Relaxed structures from a DFT study of interstitial H in amorphous In-W oxide (In:W = 5:1)

They can include metastable forms and reference structures, such as a clean host or a free molecule. Learned potentials proposed many of the starting structures, and made any amorphous part.

A periodic cell (HIn50O105W10, charge +1), relaxed in r2SCAN:
166
Lattice="13.1291 0 0 0 13.1291 0 0 0 13.1291" pbc="T T T"
O 8.036 5.989 0.07
O 10.743 6.723 0.101
In 9.362 8.339 0.33
In 3.626 9.627 0.398
O 3.241 1.215 0.535
O 0.261 12.061 0.511
In 9.204 11.687 1.005
O 5.309 5.188 1.186
W 12.756 3.811 1.318
O 12.987 5.559 1.286
O 5.543 9.515 1.308
O 3.191 11.47 1.349
O 12.144 1.514 1.355
In 9.941 1.81 1.388
O 5.79 1.723 1.532
O 1.506 3.267 1.522
O 10.889 3.88 1.463
In 12.251 7.572 1.472
O 7.945 0.231 1.703
In 7.122 6.084 1.944
O 8.017 7.999 1.861
O 10.742 8.796 2.131
O 2.506 8.781 2.192
O 7.988 10.513 2.3
In 5.556 3.58 2.501
In 3.356 0.815 2.581
W 6.702 9.248 2.584
In 12.627 12.977 2.612
O 2.32 5.936 2.715
O 10.557 12.127 2.657
O 7.639 4.284 2.831
In 1.895 10.938 2.84
W 6.653 0.489 2.957
O 5.092 12.758 2.989
O 1.606 13.064 3.076
O 6.083 7.505 3.171
O 0.215 7.84 3.221
O 12.994 3.637 3.317
O 9.786 2.041 3.425
O 3.711 2.664 3.415
In 2.009 3.921 3.537
W 2.027 7.522 3.478
O 13.023 11.03 3.528
In 11.055 10.157 3.608
O 6.593 2.015 3.908
O 5.097 4.805 4.107
O 5.963 10.074 4.051
O 7.563 12.688 4.285
In 11.568 2.756 4.528
In 9.762 0.11 4.588
O 11.883 0.621 4.585
In 8.286 3.29 4.591
O 3.559 7.542 4.587
O 2.161 9.785 4.603
O 8.266 8.758 4.73
In 5.499 6.681 4.955
O 9.691 11.122 5.062
O 1.257 6.867 5.185
O 10.382 6.976 5.205
In 7.538 10.797 5.223
O 7.696 6.144 5.441
O 10.158 4.062 5.476
O 11.954 9.32 5.5
In 4.624 3.413 5.574
O 2.529 4.052 5.598
In 0.569 10.589 5.667
O 8.957 1.638 5.822
In 12.468 7.319 5.872
W 8.859 7.57 5.9
In 3.794 9.449 5.859
O 4.209 1.284 6.036
O 1.723 12.613 5.993
O 12.836 2.567 6.208
O 4.082 11.564 6.178
O 6.656 3.337 6.292
O 5.523 8.448 6.262
In 13.049 0.549 6.481
O 12.27 5.287 6.457
In 2.767 6.143 6.553
O 4.821 5.526 6.671
O 12.388 11.734 6.745
W 3.332 13.084 6.826
In 10.581 10.694 6.937
W 10.719 4.705 7.194
O 2.796 8.142 7.234
O 9.586 8.774 7.158
O 7.295 10.558 7.212
In 1.219 3.382 7.314
In 6.894 5.252 7.298
In 7.867 1.984 7.523
O 7.735 7.28 7.627
O 9.684 12.61 7.567
O 1.987 1.387 7.671
O 8.76 4.171 7.72
O 1.349 10.255 7.683
O 10.283 6.287 7.893
O 0.16 7.776 7.854
O 1.612 5.232 7.965
In 6.376 8.906 8.059
O 6.85 0.342 8.182
O 11.29 3.585 8.452
O 3.873 12.796 8.549
O 12.566 0.457 8.611
W 1.52 8.621 8.65
In 8.053 11.829 8.702
O 11.126 10.435 8.902
In 12.971 11.362 8.999
In 10.563 0.663 9.129
O 6.417 4.7 9.213
In 9.33 7.897 9.164
O 3.402 9.498 9.343
O 8.889 2.07 9.505
O 5.21 2.318 9.469
O 3.636 4.455 9.627
In 1.209 1.094 9.675
O 0.849 3.151 9.667
In 5.602 0.265 9.826
O 2.273 7.251 9.787
In 8.676 4.206 9.876
O 8.306 9.846 9.89
O 6.209 11.267 9.864
O 1.51 12.21 9.895
O 6.063 8.295 9.977
In 1.682 5.221 10.073
O 0.601 9.422 10.062
O 8.527 6.283 10.164
In 3.345 11.295 10.245
W 5.143 3.878 10.311
O 9.306 12.522 10.362
In 12.078 3.551 10.602
O 12.829 5.572 10.557
In 4.085 7.971 10.659
O 10.56 8.405 10.75
In 10.249 10.59 10.834
O 11.324 1.568 10.953
O 10.308 4.447 11.145
O 12.115 11.647 11.187
O 5.048 5.948 11.273
W 6.774 10.066 11.289
O 7.027 3.952 11.367
In 7.006 6.583 11.437
O 4.075 12.954 11.387
O 6.754 0.855 11.514
In 11.95 7.116 11.461
In 8.816 1.161 11.565
O 5.007 9.92 11.78
O 1.172 1.11 11.855
O 4.482 3.136 11.965
O 2.252 4.819 12.143
O 7.545 8.552 12.139
In 0.247 10.284 12.133
O 2.317 10.624 12.09
H 7.227 3.533 12.223
O 7.437 11.219 12.413
In 12.184 0.346 12.466
In 5.177 1.246 12.732
In 2.137 2.827 12.657
O 12.916 3.425 12.683
O 3.494 7.761 12.667
O 12.993 8.39 12.818
O 9.994 10.232 12.892
In 2.257 12.626 12.873
O 8.842 2.747 13.022
In 3.847 5.758 13.038
O 10.062 0.193 13.086
In 9.669 4.756 13.06

A periodic cell (HIn50O105W10, charge +1), relaxed in HSE06:
166
Lattice="13.1291 0 0 0 13.1291 0 0 0 13.1291" pbc="T T T"
O 8.002 5.906 0.071
O 10.722 6.755 0.094
In 9.373 8.384 0.372
In 3.628 9.606 0.385
O 3.241 1.21 0.545
O 0.266 12.087 0.5
In 9.224 11.696 0.999
O 5.282 5.193 1.217
W 12.761 3.821 1.317
O 12.971 5.561 1.289
O 5.532 9.46 1.326
O 3.171 11.419 1.337
O 12.151 1.515 1.36
In 9.968 1.827 1.369
O 10.896 3.885 1.448
O 5.782 1.729 1.536
O 1.496 3.276 1.526
In 12.252 7.581 1.47
O 7.903 0.195 1.677
In 7.118 6.054 1.946
O 8.026 7.949 1.851
O 10.767 8.819 2.135
O 2.524 8.754 2.213
O 8.013 10.449 2.214
In 5.55 3.579 2.514
In 3.352 0.845 2.59
W 6.723 9.22 2.563
In 12.644 12.977 2.601
O 2.313 5.929 2.746
O 10.566 12.121 2.652
W 6.64 0.466 2.939
O 7.625 4.27 2.851
In 1.915 10.937 2.855
O 5.069 12.768 2.971
O 1.624 13.057 3.056
O 6.13 7.492 3.194
O 0.23 7.823 3.205
O 12.994 3.638 3.314
O 9.793 2.032 3.402
O 3.698 2.683 3.408
In 2.003 3.926 3.545
W 2.031 7.513 3.486
O 13.038 11.043 3.515
In 11.081 10.166 3.617
O 6.597 1.98 3.892
O 6.041 10.079 4.014
O 5.12 4.807 4.123
O 7.559 12.655 4.241
In 9.76 0.108 4.542
In 11.58 2.74 4.508
O 11.879 0.625 4.572
In 8.268 3.25 4.58
O 3.549 7.538 4.602
O 2.155 9.805 4.615
O 8.288 8.742 4.806
In 5.5 6.698 4.965
O 9.705 11.136 5.062
O 1.255 6.885 5.197
O 10.412 7.019 5.17
In 7.567 10.786 5.232
O 10.163 4.012 5.473
O 7.735 6.142 5.487
O 11.975 9.336 5.487
In 4.63 3.439 5.589
O 2.537 4.054 5.596
In 0.565 10.61 5.669
O 8.93 1.604 5.795
In 12.476 7.344 5.868
W 8.908 7.55 5.943
In 3.748 9.459 5.9
O 1.695 12.65 6.021
O 4.181 1.295 6.052
O 12.839 2.573 6.205
O 4.024 11.583 6.194
O 6.655 3.33 6.284
O 5.49 8.487 6.251
In 13.017 0.556 6.479
O 12.234 5.327 6.476
In 2.766 6.153 6.561
O 4.828 5.547 6.666
O 12.374 11.742 6.729
W 3.308 13.108 6.847
In 10.571 10.716 6.949
W 10.692 4.705 7.151
O 9.607 8.788 7.187
O 7.286 10.586 7.213
In 1.234 3.372 7.31
In 6.906 5.245 7.3
O 2.796 8.14 7.26
In 7.889 1.976 7.518
O 7.708 7.312 7.637
O 9.674 12.608 7.608
O 1.996 1.403 7.705
O 8.74 4.11 7.73
O 10.118 6.293 7.724
O 1.33 10.239 7.679
O 0.17 7.774 7.865
O 1.64 5.21 7.965
In 6.374 8.923 8.03
O 6.868 0.371 8.23
O 11.268 3.671 8.459
O 12.55 0.462 8.591
O 3.874 12.8 8.55
W 1.513 8.62 8.667
In 8.044 11.837 8.719
O 11.138 10.488 8.903
In 12.979 11.367 8.982
In 10.566 0.631 9.173
O 6.397 4.663 9.19
In 9.284 7.9 9.168
O 3.365 9.514 9.371
O 8.921 2.048 9.534
O 5.165 2.306 9.51
In 1.159 1.113 9.685
O 0.828 3.166 9.66
O 3.642 4.464 9.665
In 5.591 0.259 9.842
O 2.278 7.252 9.784
In 8.69 4.179 9.873
O 6.049 8.33 9.947
O 8.314 9.846 9.888
O 6.226 11.272 9.878
O 1.488 12.234 9.868
In 1.679 5.224 10.073
O 8.517 6.258 10.139
O 0.598 9.417 10.062
In 3.302 11.319 10.24
W 5.146 3.872 10.315
O 9.305 12.514 10.392
In 12.081 3.571 10.606
O 12.841 5.588 10.598
In 4.093 7.984 10.648
O 10.586 8.401 10.68
In 10.257 10.578 10.824
O 11.409 1.564 10.938
O 10.309 4.444 11.148
O 12.116 11.639 11.201
O 7.04 3.92 11.332
O 5.089 5.955 11.27
W 6.776 10.049 11.277
In 7.037 6.577 11.448
O 4.072 12.938 11.397
O 6.733 0.84 11.531
In 11.941 7.135 11.465
In 8.78 1.143 11.578
O 5.029 9.892 11.794
O 1.203 1.119 11.855
O 4.511 3.155 11.987
O 2.276 4.803 12.141
O 7.57 8.535 12.116
In 0.252 10.292 12.131
O 2.308 10.636 12.086
H 7.244 3.528 12.194
O 7.432 11.185 12.4
In 12.192 0.343 12.463
O 3.498 7.749 12.646
In 5.169 1.262 12.739
In 2.139 2.827 12.672
O 12.918 3.436 12.696
O 12.968 8.413 12.819
O 9.995 10.242 12.878
In 2.267 12.624 12.887
O 8.864 2.737 13.008
In 3.877 5.75 13.007
O 10.067 0.206 13.087
In 9.676 4.758 13.053

A periodic cell (In50O105W10), relaxed in r2SCAN:
165
Lattice="13.1291 0 0 0 13.1291 0 0 0 13.1291" pbc="T T T"
O 8.108 6.021 0.101
O 10.765 6.683 0.113
In 9.328 8.254 0.265
In 3.641 9.644 0.392
O 0.301 12.055 0.508
O 3.306 1.177 0.56
In 9.247 11.629 1.005
O 5.32 5.224 1.173
W 12.781 3.808 1.294
O 13.014 5.556 1.285
O 5.56 9.538 1.303
O 12.175 1.482 1.357
In 9.993 1.743 1.418
O 3.202 11.467 1.357
O 5.86 1.72 1.532
O 1.513 3.24 1.494
O 10.919 3.857 1.53
In 12.237 7.567 1.466
O 7.99 0.2 1.706
O 8.02 8.017 1.854
In 7.132 6.09 1.951
O 10.736 8.789 2.136
O 2.507 8.775 2.191
O 8.005 10.525 2.328
In 5.585 3.58 2.451
In 3.381 0.782 2.594
W 6.715 9.261 2.579
In 12.644 12.96 2.624
O 2.327 5.926 2.688
O 10.579 12.114 2.663
O 7.67 4.282 2.817
In 1.893 10.925 2.828
W 6.69 0.48 2.945
O 5.132 12.742 2.973
O 1.622 13.051 3.096
O 6.092 7.516 3.165
O 0.214 7.832 3.211
O 13.02 3.62 3.325
O 3.734 2.656 3.383
O 9.795 2.016 3.453
In 2.019 3.897 3.511
W 2.024 7.506 3.459
O 13.031 11.018 3.525
In 11.064 10.14 3.615
O 6.61 2.003 3.904
O 5.125 4.805 4.05
O 5.977 10.077 4.051
O 7.588 12.686 4.295
In 11.583 2.745 4.511
In 9.771 0.105 4.644
O 11.898 0.614 4.598
In 8.267 3.27 4.595
O 3.546 7.535 4.57
O 2.155 9.787 4.599
O 8.28 8.741 4.76
In 5.503 6.682 4.927
O 9.709 11.112 5.073
O 1.248 6.837 5.17
O 10.432 7.003 5.162
In 7.559 10.787 5.224
O 7.747 6.12 5.439
In 4.625 3.434 5.535
O 10.148 4.044 5.492
O 11.976 9.33 5.51
O 2.518 4.032 5.573
In 0.58 10.609 5.673
In 3.779 9.456 5.847
O 8.945 1.64 5.858
In 12.48 7.324 5.877
W 8.906 7.55 5.912
O 4.2 1.291 6.011
O 1.718 12.62 5.989
O 12.783 2.587 6.249
O 5.502 8.452 6.226
O 4.071 11.571 6.181
O 6.643 3.344 6.268
In 13.054 0.563 6.503
In 2.773 6.146 6.531
O 12.259 5.298 6.55
O 4.806 5.526 6.58
O 12.391 11.745 6.748
W 3.33 13.101 6.819
In 10.604 10.676 6.951
W 10.686 4.684 7.182
O 2.791 8.147 7.222
O 9.618 8.765 7.172
O 7.291 10.549 7.208
In 1.209 3.397 7.319
In 6.909 5.266 7.282
In 7.83 1.993 7.555
O 7.704 7.32 7.591
O 9.696 12.583 7.572
O 1.973 1.389 7.655
O 1.353 10.259 7.685
O 8.668 4.108 7.804
O 10.114 6.276 7.75
O 0.163 7.778 7.855
O 1.673 5.23 7.971
In 6.327 8.908 8.029
O 6.861 0.305 8.164
O 11.202 3.601 8.493
O 3.893 12.84 8.537
O 12.569 0.449 8.625
W 1.531 8.617 8.654
In 8.059 11.803 8.71
O 11.16 10.424 8.915
In 12.995 11.365 9.009
In 10.564 0.633 9.147
O 5.987 5.032 9.06
In 9.249 7.882 9.172
O 3.4 9.502 9.342
O 5.492 2.384 9.432
O 8.896 2.016 9.551
O 0.785 3.148 9.606
In 1.211 1.114 9.685
In 5.628 0.286 9.826
O 3.523 4.242 9.802
O 2.275 7.251 9.78
O 6.049 8.326 9.945
O 8.322 9.829 9.883
O 6.217 11.259 9.871
O 1.534 12.23 9.889
In 8.68 4.137 9.959
In 1.699 5.207 10.096
O 8.453 6.229 10.084
O 0.617 9.427 10.063
In 3.376 11.308 10.233
W 5.22 3.929 10.287
O 9.323 12.482 10.372
O 12.832 5.569 10.518
In 12.062 3.549 10.603
In 4.091 7.97 10.672
O 10.527 8.346 10.742
In 10.269 10.554 10.837
O 11.348 1.55 10.959
O 6.933 4.107 11.241
O 10.318 4.485 11.184
O 12.135 11.63 11.198
O 4.961 6.011 11.307
W 6.775 10.012 11.268
O 4.094 12.973 11.36
O 6.79 0.767 11.533
In 6.987 6.418 11.459
In 11.938 7.077 11.466
In 8.83 1.122 11.601
O 5.007 9.903 11.778
O 1.219 1.152 11.864
O 4.439 3.104 11.999
O 7.517 8.464 12.087
In 0.278 10.272 12.137
O 2.339 10.648 12.079
O 2.186 4.859 12.219
O 7.465 11.131 12.414
In 12.216 0.337 12.469
In 2.293 2.836 12.644
In 5.242 1.304 12.722
O 12.853 3.433 12.67
O 3.427 7.794 12.679
O 12.982 8.382 12.806
O 9.999 10.158 12.884
In 2.294 12.643 12.859
O 8.945 2.678 13.046
O 10.103 0.128 13.09
In 9.656 4.676 13.117
In 3.802 5.794 13.072

A periodic cell (HIn50O105W10, charge -1), relaxed in r2SCAN:
166
Lattice="13.1291 0 0 0 13.1291 0 0 0 13.1291" pbc="T T T"
O 8.736 2.662 0.045
O 10.655 6.754 0.029
O 7.931 6.027 0.071
In 9.288 8.357 0.345
In 3.576 9.57 0.416
O 0.259 12.225 0.452
O 3.129 1.262 0.579
In 9.239 11.676 0.913
O 12.888 5.57 1.101
O 5.25 5.12 1.207
O 5.515 9.5 1.291
W 12.607 3.851 1.413
O 3.158 11.415 1.371
In 9.863 1.721 1.547
O 10.736 3.917 1.497
In 12.163 7.551 1.455
O 5.984 1.917 1.559
O 8.017 0.239 1.727
O 1.325 3.236 1.671
O 7.967 7.974 1.889
In 7.022 6.088 1.955
O 12 1.761 2.08
O 10.662 8.774 2.093
O 7.97 10.499 2.22
O 2.59 8.729 2.309
O 10.706 11.941 2.405
In 3.276 0.863 2.565
In 5.433 3.61 2.649
W 6.677 9.258 2.564
In 12.604 12.893 2.578
O 7.572 4.303 2.844
O 2.208 5.914 2.831
In 1.95 10.929 2.929
O 5.108 12.898 2.904
W 6.689 0.572 2.967
O 0.195 7.912 3.119
O 5.991 7.522 3.171
O 1.575 13.04 3.151
O 12.818 4.058 3.361
O 3.602 2.701 3.457
O 9.572 1.958 3.583
W 1.931 7.511 3.555
In 11.06 10.141 3.556
O 13.052 10.969 3.553
In 1.819 3.881 3.664
O 6.527 2.034 4.016
O 5.942 10.107 4.017
O 5.099 4.846 4.222
In 11.582 2.605 4.271
O 7.519 12.723 4.326
In 8.212 3.359 4.635
O 11.651 0.514 4.732
O 3.449 7.48 4.745
O 8.191 8.695 4.727
O 2.195 9.791 4.682
O 10.389 7.03 4.821
In 5.453 6.761 4.994
O 9.664 11.123 4.953
In 9.578 0.207 5.142
O 1.047 6.928 5.249
In 7.55 10.752 5.169
O 10.183 4.06 5.316
O 7.735 6.065 5.39
O 11.926 9.23 5.52
O 0.184 2.455 5.585
O 2.499 4.183 5.619
In 4.524 3.501 5.695
In 0.527 10.454 5.695
W 8.956 7.46 5.776
O 8.644 1.822 6.047
In 3.774 9.476 6.003
O 4.223 1.349 6.053
In 12.24 7.143 6.119
O 1.764 12.568 6.074
O 4.145 11.592 6.24
O 5.533 8.498 6.318
In 13.088 0.543 6.373
O 6.498 3.431 6.463
In 2.698 6.205 6.545
O 12.348 4.936 6.706
O 4.779 5.638 6.727
O 12.39 11.714 6.674
In 10.588 10.643 6.802
W 3.361 13.124 6.841
O 9.584 8.78 7.01
W 10.671 4.326 7.126
In 1.049 3.458 7.189
O 7.328 10.609 7.175
In 6.85 5.355 7.295
O 10.394 6.402 7.274
O 2.728 8.155 7.299
O 9.628 12.644 7.307
O 1.98 1.494 7.627
O 11.094 2.642 7.569
O 7.817 7.248 7.589
In 7.455 2.02 7.708
O 8.808 4.341 7.708
O 1.249 10.171 7.73
O 1.68 5.195 7.998
O 0.1 7.659 8
In 6.58 8.905 8.06
O 6.719 0.258 8.366
O 12.577 0.436 8.494
O 3.828 12.901 8.566
W 1.466 8.551 8.742
In 8.041 11.846 8.694
In 10.541 0.837 8.784
O 11.079 10.473 8.775
In 9.623 7.657 8.893
In 12.925 11.377 8.911
H 10.971 4.57 8.95
O 6.44 5.03 9.259
O 8.839 2.13 9.414
O 5.599 2.438 9.402
O 3.335 9.461 9.386
In 1.221 1.114 9.566
O 0.661 3.162 9.561
O 3.657 4.346 9.704
O 1.441 12.202 9.834
In 8.724 4.23 9.887
O 2.264 7.194 9.85
O 6.086 8.291 9.946
O 8.267 9.909 9.851
O 6.157 11.281 9.939
In 1.696 5.127 10.08
O 0.563 9.375 10.124
In 5.616 0.335 10.159
O 8.78 6.294 10.196
In 3.289 11.303 10.151
O 9.442 12.563 10.158
W 5.279 3.969 10.305
O 10.711 8.387 10.481
In 12.064 3.57 10.713
In 4.104 7.973 10.684
In 10.224 10.516 10.699
O 11.265 1.546 10.798
O 12.885 5.532 10.769
O 12.095 11.558 11.111
O 10.226 4.171 11.33
O 5.068 6.023 11.277
In 7.081 6.595 11.284
W 6.764 10.069 11.285
O 3.985 12.85 11.307
In 9.088 1.166 11.437
O 7.107 4.043 11.352
In 11.969 7.162 11.477
O 7.015 0.917 11.609
O 1.151 1.095 11.73
O 5.022 9.802 11.819
O 4.762 3.269 11.962
O 7.595 8.536 12.085
In 0.265 10.304 12.134
O 2.312 10.62 12.097
In 12.237 0.257 12.197
O 2.261 4.658 12.165
O 7.451 11.2 12.426
O 3.41 7.701 12.683
In 6.611 2.542 12.822
In 1.988 2.737 12.815
O 12.792 3.173 12.828
O 9.99 10.2 12.772
In 2.419 12.655 12.824
O 12.956 8.435 12.852
In 3.851 5.689 12.982
O 10.228 0.269 13.086
In 9.514 4.761 13.122

A periodic cell (HIn50O105W10, charge -1), relaxed in HSE06:
166
Lattice="13.1291 0 0 0 13.1291 0 0 0 13.1291" pbc="T T T"
O 8.77 2.656 0.023
O 10.639 6.773 0.03
O 7.92 5.96 0.076
In 9.306 8.398 0.363
In 3.579 9.54 0.396
O 0.256 12.238 0.444
O 3.099 1.249 0.567
In 9.262 11.683 0.919
O 12.854 5.556 1.155
O 5.218 5.19 1.272
O 5.503 9.474 1.312
W 12.609 3.838 1.441
In 12.166 7.556 1.446
O 3.14 11.363 1.352
In 9.885 1.722 1.532
O 10.743 3.904 1.489
O 6.027 1.956 1.561
O 8.026 0.244 1.734
O 1.332 3.247 1.662
O 7.973 7.965 1.865
In 7.029 6.095 1.955
O 12.014 1.753 2.076
O 10.69 8.793 2.091
O 7.982 10.474 2.159
O 2.592 8.71 2.321
O 10.736 11.931 2.394
In 3.28 0.887 2.548
W 6.693 9.255 2.548
In 12.632 12.881 2.527
In 5.449 3.633 2.649
O 2.205 5.926 2.839
O 7.577 4.326 2.857
In 1.968 10.929 2.937
O 5.118 12.941 2.873
W 6.704 0.583 2.962
O 0.204 7.897 3.105
O 1.6 13.032 3.118
O 6.043 7.534 3.198
O 3.613 2.715 3.416
O 12.85 4.005 3.374
O 13.07 10.98 3.548
O 9.598 1.962 3.558
In 1.867 3.915 3.628
W 1.929 7.514 3.556
In 11.081 10.154 3.556
O 6.561 2.035 4.007
O 6.002 10.129 3.988
O 5.119 4.83 4.248
In 11.589 2.594 4.291
O 7.52 12.721 4.309
In 8.264 3.354 4.587
O 3.436 7.472 4.747
O 2.185 9.792 4.683
O 11.629 0.521 4.75
O 10.386 7.03 4.822
O 8.22 8.701 4.759
In 5.436 6.769 4.989
O 9.673 11.133 4.956
In 9.576 0.205 5.147
O 1.042 6.937 5.25
In 7.57 10.752 5.179
O 10.198 4.044 5.321
O 7.745 6.077 5.398
O 11.923 9.23 5.507
O 2.503 4.168 5.601
O 0.123 2.443 5.67
In 4.529 3.504 5.715
In 0.515 10.446 5.69
W 8.967 7.449 5.786
O 8.642 1.829 6.012
In 3.742 9.484 6.024
O 4.184 1.35 6.053
In 12.237 7.145 6.108
O 1.729 12.598 6.092
O 4.088 11.602 6.216
O 5.509 8.528 6.298
In 13.045 0.525 6.383
O 6.458 3.406 6.526
In 2.69 6.201 6.543
O 12.324 4.963 6.729
O 4.78 5.662 6.717
O 12.379 11.693 6.673
W 3.331 0.001 6.843
In 10.576 10.637 6.807
O 9.573 8.786 7.029
W 10.668 4.334 7.138
In 1.074 3.437 7.194
O 10.361 6.421 7.247
O 7.316 10.627 7.178
In 6.847 5.346 7.284
O 2.734 8.145 7.305
O 9.616 12.656 7.312
O 11.074 2.68 7.633
O 7.798 7.25 7.577
O 1.997 1.501 7.667
In 7.493 2.012 7.684
O 8.803 4.342 7.693
O 1.246 10.153 7.715
O 1.712 5.159 7.997
O 0.119 7.653 7.984
In 6.574 8.905 8.025
O 6.735 0.299 8.415
O 12.555 0.431 8.491
O 3.814 12.863 8.544
W 1.469 8.539 8.738
In 8.028 11.858 8.7
In 10.533 0.832 8.802
O 11.077 10.499 8.774
H 10.928 4.663 8.932
In 9.607 7.636 8.879
In 12.924 11.364 8.89
O 6.429 4.917 9.216
O 8.842 2.13 9.412
O 3.309 9.461 9.399
O 5.448 2.376 9.548
In 1.19 1.118 9.569
O 0.646 3.164 9.586
O 3.67 4.401 9.766
O 2.265 7.194 9.835
O 1.411 12.208 9.814
In 8.723 4.224 9.874
O 6.084 8.337 9.917
O 8.272 9.939 9.86
O 6.169 11.297 9.955
In 1.689 5.129 10.082
O 0.56 9.363 10.101
In 3.244 11.309 10.132
In 5.618 0.309 10.205
O 8.727 6.286 10.154
O 9.446 12.569 10.155
W 5.279 3.964 10.335
O 10.706 8.368 10.446
In 4.118 7.978 10.672
In 10.222 10.503 10.687
O 11.262 1.548 10.819
In 12.078 3.565 10.759
O 12.884 5.535 10.777
O 12.095 11.53 11.119
O 7.126 4.013 11.326
O 10.245 4.23 11.304
O 5.122 6.059 11.263
In 7.111 6.61 11.324
W 6.769 10.064 11.272
O 3.963 12.817 11.303
In 9.085 1.149 11.437
In 11.935 7.146 11.47
O 7.024 0.91 11.635
O 1.135 1.093 11.723
O 5.043 9.78 11.824
O 4.798 3.386 12.056
O 7.621 8.537 12.074
In 0.27 10.272 12.102
O 2.296 10.612 12.09
In 12.233 0.228 12.179
O 2.266 4.646 12.168
O 7.436 11.181 12.417
O 3.429 7.677 12.662
In 6.639 2.548 12.818
In 1.966 2.733 12.813
O 12.926 8.425 12.83
O 9.982 10.218 12.759
In 2.413 12.636 12.827
O 12.799 3.187 12.851
In 3.894 5.652 12.939
O 10.233 0.263 13.088
In 9.533 4.753 13.113

A periodic cell (HIn50O105W10, charge +1), relaxed in r2SCAN:
166
Lattice="13.1291 0 0 0 13.1291 0 0 0 13.1291" pbc="T T T"
O 8.744 2.678 0.041
In 9.715 4.796 0.026
O 10.784 6.723 0.029
O 8.095 6.025 0.129
H 7.815 2.714 0.324
In 9.333 8.281 0.283
In 3.64 9.672 0.379
O 0.307 12.088 0.476
O 3.34 1.188 0.584
In 9.248 11.627 0.947
O 5.298 5.234 1.17
W 12.752 3.728 1.287
O 12.914 5.487 1.306
O 5.556 9.567 1.27
O 12.15 1.48 1.383
In 12.25 7.543 1.435
O 3.198 11.491 1.371
In 9.971 1.662 1.535
O 6.06 1.821 1.459
O 1.492 3.219 1.477
O 10.849 3.757 1.47
O 8.09 0.237 1.759
O 7.994 8.037 1.844
In 7.097 6.113 1.966
O 10.719 8.726 2.11
O 2.557 8.776 2.203
O 7.994 10.553 2.308
In 5.549 3.595 2.459
O 10.693 11.994 2.45
In 3.353 0.766 2.618
W 6.699 9.287 2.554
In 12.617 12.93 2.635
O 2.304 5.928 2.666
O 7.651 4.308 2.825
In 1.9 10.916 2.838
O 5.192 12.828 2.887
W 6.76 0.53 2.977
O 1.594 13.048 3.111
O 6.06 7.55 3.16
O 0.23 7.867 3.159
O 12.992 3.564 3.312
O 3.719 2.658 3.358
W 2.019 7.511 3.448
In 1.993 3.9 3.489
In 11.065 10.15 3.532
O 13.05 10.994 3.54
O 9.735 2.016 3.559
O 6.59 2.047 3.92
O 5.966 10.104 4.029
O 5.09 4.824 4.052
O 7.592 12.746 4.364
In 11.545 2.73 4.517
O 11.815 0.58 4.64
In 8.228 3.348 4.638
O 3.517 7.512 4.6
O 2.173 9.786 4.605
O 8.286 8.728 4.741
In 5.485 6.7 4.924
O 9.722 11.121 5.009
In 9.716 0.163 5.126
O 1.202 6.844 5.15
O 10.42 6.971 5.172
In 7.58 10.778 5.164
O 7.719 6.119 5.445
In 4.574 3.465 5.542
O 2.478 4.045 5.548
O 10.139 4.083 5.511
O 11.965 9.311 5.489
In 0.583 10.583 5.666
In 12.453 7.307 5.912
W 8.896 7.541 5.904
In 3.78 9.464 5.87
O 4.2 1.301 5.998
O 8.839 1.804 6.002
O 1.745 12.611 5.979
O 12.757 2.576 6.239
O 5.508 8.469 6.232
O 4.095 11.578 6.21
O 6.561 3.405 6.296
In 13.088 0.556 6.474
In 2.74 6.172 6.512
O 12.259 5.276 6.614
O 4.771 5.559 6.59
O 12.409 11.741 6.727
W 3.342 13.111 6.819
In 10.647 10.613 6.867
W 10.665 4.678 7.209
O 2.768 8.161 7.23
O 9.624 8.747 7.154
O 7.337 10.547 7.158
In 1.171 3.416 7.297
In 6.848 5.317 7.303
O 9.722 12.642 7.368
O 1.961 1.403 7.63
O 7.708 7.327 7.606
In 7.645 2.102 7.653
O 1.334 10.259 7.696
O 8.608 4.161 7.842
O 10.122 6.275 7.783
O 0.144 7.773 7.873
O 1.686 5.226 7.97
In 6.352 8.941 8.028
O 6.853 0.29 8.152
O 11.146 3.556 8.511
O 12.565 0.468 8.593
In 8.083 11.808 8.63
O 3.886 12.881 8.553
W 1.514 8.62 8.665
O 11.124 10.506 8.853
In 10.557 0.71 9.028
In 12.982 11.386 8.99
O 6.023 5.104 9.134
In 9.252 7.874 9.169
O 5.614 2.433 9.365
O 3.377 9.509 9.353
O 8.868 2.025 9.544
O 0.769 3.155 9.594
In 1.219 1.125 9.661
In 5.642 0.294 9.826
O 3.545 4.224 9.792
O 2.257 7.249 9.792
O 8.325 9.825 9.849
O 6.238 11.26 9.837
O 6.051 8.335 9.939
O 1.523 12.241 9.88
In 8.651 4.16 9.979
In 1.698 5.193 10.088
O 0.585 9.426 10.072
O 8.543 6.246 10.199
In 3.37 11.326 10.226
O 9.358 12.486 10.231
W 5.237 3.932 10.295
O 12.81 5.553 10.536
In 12.053 3.534 10.601
O 10.605 8.39 10.646
In 4.089 7.975 10.66
In 10.276 10.554 10.783
O 11.307 1.528 10.932
W 6.785 10.03 11.248
O 12.123 11.638 11.181
O 6.93 4.106 11.294
O 10.247 4.246 11.283
O 4.955 6.02 11.329
In 12.025 7.172 11.405
O 4.125 12.98 11.362
O 6.819 0.798 11.527
In 8.867 1.069 11.509
In 6.979 6.44 11.47
O 1.242 1.167 11.849
O 5.021 9.93 11.762
O 4.456 3.054 11.953
O 7.528 8.486 12.081
In 0.281 10.307 12.134
O 2.347 10.679 12.076
O 2.197 4.857 12.21
In 12.209 0.341 12.444
O 7.493 11.164 12.376
In 2.319 2.838 12.635
In 5.252 1.268 12.74
O 12.851 3.387 12.661
O 3.409 7.826 12.663
O 13.027 8.405 12.81
O 10.008 10.161 12.83
In 2.297 12.666 12.864
O 10.068 0.207 13.053
In 3.778 5.84 13.087
